First-principles data

Within r2SCAN+D3(BJ), GaB3N4 [Imm2] (at 8 GPa) is found to have a conduction-band effective mass of 0.40 m_0.